Simulation summary

When a single Zn adatom on the Nb(110) surface is calculated with transition-state theory on RPBE with r2SCAN+rVV10's prefactor (remark: the same calculation in r2SCAN+rVV10 missed its lab check on barriers), the hop frequency per pathway in the easiest direction at 25 °C is 2.2e+10 s⁻¹ and the hop frequency per pathway in the easiest direction at 100 °C is 5e+10 s⁻¹.
We ran transition-state theory on r2SCAN+rVV10 with rev-vdW-DF2's prefactor on a single Sb atom adsorbed on the pristine β-Mo₂N(001) surface (remark: this method missed its lab check on barriers; the slab's magnetism may be an artefact) and found that its hop frequency per pathway in the easiest direction at 25 °C is 1e-18 s⁻¹, its hop frequency per pathway in the easiest direction at 100 °C is 1.5e-12 s⁻¹, its hop frequency per pathway in the easiest direction at 250 °C is 1.5e-05 s⁻¹ and its hop frequency per pathway in the easiest direction at 400 °C is 0.12 s⁻¹.
We ran transition-state theory on RPBE with r2SCAN+rVV10's prefactor on isolated Mn(ads) on biaxially strained Pt(111) (ε = −3%, compressive) (remark: not checked against measurements; only a scale, as the barrier is under 3 kT) and found that its hop frequency per pathway in the easiest direction at 250 °C is 1.6e+11 s⁻¹ and its hop frequency per pathway in the easiest direction at 400 °C is 3e+11 s⁻¹.
When a single Nb adatom on the Ni(111) surface is calculated with transition-state theory on r2SCAN+rVV10 with RPBE's prefactor (remark: this method missed its lab check on barriers), the hop frequency per pathway in the easiest direction at 25 °C is 1.8e+10 s⁻¹ and the hop frequency per pathway in the easiest direction at 100 °C is 4.9e+10 s⁻¹.
When a lone Mn ad-atom directly on TaC(100), with no layer in between is calculated with transition-state theory on rev-vdW-DF2 with r2SCAN+rVV10's prefactor (remark: the same calculation in r2SCAN+rVV10 missed its lab check on barriers), the hop frequency per pathway in the easiest direction at 25 °C is 4.9e+08 s⁻¹, the hop frequency per pathway in the easiest direction at 100 °C is 2.2e+09 s⁻¹, the hop frequency per pathway in the easiest direction at 250 °C is 1.2e+10 s⁻¹ and the hop frequency per pathway in the easiest direction at 400 °C is 3e+10 s⁻¹.
When a single Cu adatom on the Au(100) surface is calculated with transition-state theory on r2SCAN+rVV10 (remark: this method missed its lab check on barriers), the hop frequency per pathway in the easiest direction at 25 °C is 0.0031 s⁻¹, the hop frequency per pathway in the easiest direction at 100 °C is 3.4 s⁻¹, the hop frequency per pathway in the easiest direction at 250 °C is 10000 s⁻¹ and the hop frequency per pathway in the easiest direction at 400 °C is 830000 s⁻¹.
When a single Sn adatom on θ-TaN(0001), with a full layer of NH in the places of the next N is calculated with transition-state theory on r2SCAN+rVV10 with rev-vdW-DF2's prefactor (remark: this method missed its lab check on barriers; the program warned about an electronic state; the slab's magnetism may be an artefact; an idealized termination), the hop frequency per pathway in the easiest direction at 25 °C is 10000 s⁻¹, the hop frequency per pathway in the easiest direction at 100 °C is 520000 s⁻¹, the hop frequency per pathway in the easiest direction at 250 °C is 4.8e+07 s⁻¹ and the hop frequency per pathway in the easiest direction at 400 °C is 5.8e+08 s⁻¹.
We ran transition-state theory on rev-vdW-DF2 with r2SCAN+rVV10's prefactor on a single Zn adatom on Si(100)-(2×1), with one OH and one H on each dimer, and every OH on the same side of the row (remark: the same calculation in r2SCAN+rVV10 missed its lab check on barriers; the adatom is only metastable, as it can react with the surface; the search for paths was incomplete; a lower route may have been missed; the saddle is unconfirmed) and found that its hop frequency per pathway in the easiest direction at 25 °C is 4.4e+10 s⁻¹, its hop frequency per pathway in the easiest direction at 100 °C is 1.3e+11 s⁻¹ and its hop frequency per pathway in the easiest direction at 250 °C is 4.3e+11 s⁻¹.
We ran transition-state theory on PBEsol with r2SCAN+rVV10's prefactor on a single Ni adatom on Ag(110) (remark: the same calculation in r2SCAN+rVV10 missed its lab check on barriers; the adatom is metastable, as it's lower once it enters or rearranges the surface) and found that its hop frequency per pathway in the easiest direction at 25 °C is 1.8e+06 s⁻¹, its hop frequency per pathway in the easiest direction at 100 °C is 3e+07 s⁻¹, its hop frequency per pathway in the easiest direction at 250 °C is 7.8e+08 s⁻¹ and its hop frequency per pathway in the easiest direction at 400 °C is 4.7e+09 s⁻¹.
We ran transition-state theory on HSE06//r2SCAN+rVV10 with r2SCAN+rVV10's prefactor on a single Al adatom on monolayer 1T-ZrS2 (remark: the same calculation in r2SCAN+rVV10 missed its lab check on barriers; the program warned about an electronic state; may depend on the cell and k-mesh) and found that its hop frequency per pathway in the easiest direction at 25 °C is 6e+09 s⁻¹, its hop frequency per pathway in the easiest direction at 100 °C is 2.2e+10 s⁻¹ and its hop frequency per pathway in the easiest direction at 250 °C is 9.7e+10 s⁻¹.
We ran transition-state theory on RPBE with PBEsol's prefactor on an isolated Co adatom on Cu(111) with 0.25 ML of Co substituted into the surface layer (remark: not checked against measurements; the added element's arrangement is assumed) and found that its hop frequency per pathway in the easiest direction at 25 °C is 730 s⁻¹, its hop frequency per pathway in the easiest direction at 100 °C is 58000 s⁻¹, its hop frequency per pathway in the easiest direction at 250 °C is 8.5e+06 s⁻¹ and its hop frequency per pathway in the easiest direction at 400 °C is 1.4e+08 s⁻¹.
When a single W adatom on Mo(110) with Pd in a quarter of its top layer is calculated with transition-state theory on RPBE with r2SCAN+rVV10's prefactor (remark: not checked against measurements; the added element's arrangement is assumed), the hop frequency per pathway in the easiest direction at 25 °C is 3.1e-11 s⁻¹, the hop frequency per pathway in the easiest direction at 100 °C is 1.2e-06 s⁻¹, the hop frequency per pathway in the easiest direction at 250 °C is 0.19 s⁻¹ and the hop frequency per pathway in the easiest direction at 400 °C is 150 s⁻¹.
We ran transition-state theory on HSE06//r2SCAN+rVV10 with r2SCAN+rVV10's prefactor on an isolated Ag atom adsorbed on 1L-MoS₂ at +1.5% biaxial strain (remark: the same calculation in r2SCAN+rVV10 missed its lab check on barriers; only a scale, as the barrier is under 3 kT) and found that its hop frequency per pathway in the easiest direction at 25 °C is 1.5e+11 s⁻¹, its hop frequency per pathway in the easiest direction at 100 °C is 2.2e+11 s⁻¹, its hop frequency per pathway in the easiest direction at 250 °C is 3.3e+11 s⁻¹ and its hop frequency per pathway in the easiest direction at 400 °C is 4.1e+11 s⁻¹.
When a lone Ga ad-atom directly on InP(110), with no layer in between is calculated with transition-state theory on rev-vdW-DF2 with r2SCAN+rVV10's prefactor (remark: the same calculation in r2SCAN+rVV10 missed its lab check on barriers), the hop frequency per pathway in the easiest direction at 25 °C is 3.2e+09 s⁻¹, the hop frequency per pathway in the easiest direction at 100 °C is 1.2e+10 s⁻¹ and the hop frequency per pathway in the easiest direction at 250 °C is 5e+10 s⁻¹.
When a single F adatom on Re(0001) is calculated with transition-state theory on RPBE with r2SCAN+rVV10's prefactor (remark: the same calculation in r2SCAN+rVV10 missed its lab check on barriers; only a scale, as the barrier is under 3 kT), the hop frequency per pathway in the easiest direction at 400 °C is 9e+11 s⁻¹.
We ran transition-state theory on HSE06//r2SCAN+rVV10 with r2SCAN+rVV10's prefactor on a single Na adatom on monolayer 1T-SnS2 (remark: the same calculation in r2SCAN+rVV10 missed its lab check on barriers; the program warned about an electronic state; may depend on the cell and k-mesh) and found that its hop frequency per pathway in the easiest direction at 25 °C is 3.3e+10 s⁻¹ and its hop frequency per pathway in the easiest direction at 100 °C is 7.9e+10 s⁻¹.
When a single Al adatom on the V(110) surface is calculated with transition-state theory on r2SCAN+rVV10 with PBEsol's prefactor (remark: this method missed its lab check on barriers; the slab's magnetism may be an artefact), the hop frequency per pathway in the easiest direction at 25 °C is 3.9e+10 s⁻¹ and the hop frequency per pathway in the easiest direction at 100 °C is 9.2e+10 s⁻¹.
When a single Cl adatom on the Rh(111) surface is calculated with transition-state theory on PBEsol (remark: the same calculation in r2SCAN+rVV10 missed its lab check on barriers), the hop frequency per pathway in the easiest direction at 25 °C is 1.5e+09 s⁻¹, the hop frequency per pathway in the easiest direction at 100 °C is 7.1e+09 s⁻¹, the hop frequency per pathway in the easiest direction at 250 °C is 4.3e+10 s⁻¹ and the hop frequency per pathway in the easiest direction at 400 °C is 1.2e+11 s⁻¹.
We ran transition-state theory on PBEsol with r2SCAN+rVV10's prefactor on a single Cu adatom on Al(111) with Zr in a quarter of its top layer (remark: not checked against measurements; the adatom is metastable, as it's lower once it enters or rearranges the surface; the added element's arrangement is assumed; only a scale, as the barrier is under 3 kT) and found that its hop frequency per pathway in the easiest direction at 250 °C is 4e+11 s⁻¹ and its hop frequency per pathway in the easiest direction at 400 °C is 6.5e+11 s⁻¹.
When a single Os adatom on the W(110) surface is calculated with transition-state theory on PBEsol with r2SCAN+rVV10's prefactor (remark: the same calculation in r2SCAN+rVV10 missed its lab check on barriers), the hop frequency per pathway in the easiest direction at 25 °C is 3.7e-06 s⁻¹, the hop frequency per pathway in the easiest direction at 100 °C is 0.012 s⁻¹, the hop frequency per pathway in the easiest direction at 250 °C is 130 s⁻¹ and the hop frequency per pathway in the easiest direction at 400 °C is 22000 s⁻¹.
When an isolated Fe adatom on O-terminated TiN(111) (a full O monolayer in place of the next N layer) is calculated with transition-state theory on r2SCAN+rVV10 (remark: this method missed its lab check on barriers; an idealized termination), the hop frequency per pathway in the easiest direction at 25 °C is 6900 s⁻¹, the hop frequency per pathway in the easiest direction at 100 °C is 420000 s⁻¹, the hop frequency per pathway in the easiest direction at 250 °C is 4.5e+07 s⁻¹ and the hop frequency per pathway in the easiest direction at 400 °C is 6e+08 s⁻¹.
When Pb on 1L 1T-PtSe₂ (one adsorbed atom) is calculated with transition-state theory on rev-vdW-DF2 with r2SCAN+rVV10's prefactor (remark: the same calculation in r2SCAN+rVV10 missed its lab check on barriers), the hop frequency per pathway in the easiest direction at 25 °C is 8.4e+09 s⁻¹ and the hop frequency per pathway in the easiest direction at 100 °C is 2.3e+10 s⁻¹.
When Ge on 1L 1T-HfS₂ (one adsorbed atom) is calculated with transition-state theory on r2SCAN+rVV10 (remark: this method missed its lab check on barriers; may depend on the cell and k-mesh), the hop frequency per pathway in the easiest direction at 25 °C is 35000 s⁻¹, the hop frequency per pathway in the easiest direction at 100 °C is 1.5e+06 s⁻¹, the hop frequency per pathway in the easiest direction at 250 °C is 1e+08 s⁻¹ and the hop frequency per pathway in the easiest direction at 400 °C is 1.1e+09 s⁻¹.
We ran transition-state theory on PBEsol with r2SCAN+rVV10's prefactor on a single Ag adatom on monolayer MoSe₂ (remark: the same calculation in r2SCAN+rVV10 missed its lab check on barriers) and found that its hop frequency per pathway in the easiest direction at 25 °C is 3.5e+10 s⁻¹.
When a single Nb_ad on clean NiSi(010) (standard Pnma setting, b shorter than a and c) is calculated with transition-state theory on RPBE with r2SCAN+rVV10's prefactor (remark: the same calculation in r2SCAN+rVV10 missed its lab check on barriers; the thin slab distorts; the surface is metastable, as it has a lower form), the hop frequency per pathway in the easiest direction at 25 °C is 8.1e-21 s⁻¹, the hop frequency per pathway in the easiest direction at 100 °C is 3.4e-14 s⁻¹, the hop frequency per pathway in the easiest direction at 250 °C is 1.2e-06 s⁻¹ and the hop frequency per pathway in the easiest direction at 400 °C is 0.018 s⁻¹.
We ran transition-state theory on r2SCAN+rVV10 on an isolated Ge atom adsorbed on bare α-SiO₂(0001) terminated by Si–O–Si siloxane bridges (remark: this method missed its lab check on barriers; the search for paths was incomplete; a saddle lies slightly off the traced path) and found that its hop frequency per pathway in the easiest direction at 25 °C is 2.5e+09 s⁻¹, its hop frequency per pathway in the easiest direction at 100 °C is 1e+10 s⁻¹, its hop frequency per pathway in the easiest direction at 250 °C is 5e+10 s⁻¹ and its hop frequency per pathway in the easiest direction at 400 °C is 1.2e+11 s⁻¹.
When a single Sn adatom on Ta(110) is calculated with transition-state theory on RPBE with r2SCAN+rVV10's prefactor (remark: the same calculation in r2SCAN+rVV10 missed its lab check on barriers), the hop frequency per pathway in the easiest direction at 25 °C is 5.5e+08 s⁻¹, the hop frequency per pathway in the easiest direction at 100 °C is 2.9e+09 s⁻¹, the hop frequency per pathway in the easiest direction at 250 °C is 1.9e+10 s⁻¹ and the hop frequency per pathway in the easiest direction at 400 °C is 5.2e+10 s⁻¹.
We ran transition-state theory on r2SCAN+rVV10 with PBEsol's prefactor on a single Ta adatom on the Hf(0001) surface (remark: this method missed its lab check on barriers; the slab's magnetism may be an artefact; only a scale, as the barrier is under 3 kT) and found that its hop frequency per pathway in the easiest direction at 100 °C is 1.2e+11 s⁻¹, its hop frequency per pathway in the easiest direction at 250 °C is 2.4e+11 s⁻¹ and its hop frequency per pathway in the easiest direction at 400 °C is 3.5e+11 s⁻¹.
When an isolated P adatom on single-layer hexagonal BN is calculated with transition-state theory on r2SCAN+rVV10 (remark: this method missed its lab check on barriers; functionals disagree on its spin; the prefactor is assumed, and may be tenfold off; only a scale, as the barrier is under 3 kT), the hop frequency per pathway in the easiest direction at 25 °C is 5.3e+12 s⁻¹, the hop frequency per pathway in the easiest direction at 100 °C is 6.9e+12 s⁻¹, the hop frequency per pathway in the easiest direction at 250 °C is 1e+13 s⁻¹ and the hop frequency per pathway in the easiest direction at 400 °C is 1.3e+13 s⁻¹.
When a single Si adatom on the Zn(0001) surface is calculated with transition-state theory on r2SCAN+rVV10 (remark: this method missed its lab check on barriers; only a scale, as the barrier is under 3 kT), the hop frequency per pathway in the easiest direction at 400 °C is 3.7e+11 s⁻¹.
When a single Pt adatom on monolayer MoTe₂ is calculated with transition-state theory on HSE06//r2SCAN+rVV10 with r2SCAN+rVV10's prefactor (remark: the same calculation in r2SCAN+rVV10 missed its lab check on barriers), the hop frequency per pathway in the easiest direction at 25 °C is 27 s⁻¹, the hop frequency per pathway in the easiest direction at 100 °C is 4800 s⁻¹, the hop frequency per pathway in the easiest direction at 250 °C is 1.7e+06 s⁻¹ and the hop frequency per pathway in the easiest direction at 400 °C is 4.5e+07 s⁻¹.
We ran transition-state theory on PBEsol with r2SCAN+rVV10's prefactor on an isolated Mn atom adsorbed on graphene at +1.5% biaxial strain (remark: the same calculation in r2SCAN+rVV10 missed its lab check on barriers; a closer site of lower spin may have been missed) and found that its hop frequency per pathway in the easiest direction at 25 °C is 3.2e+10 s⁻¹ and its hop frequency per pathway in the easiest direction at 100 °C is 8.2e+10 s⁻¹.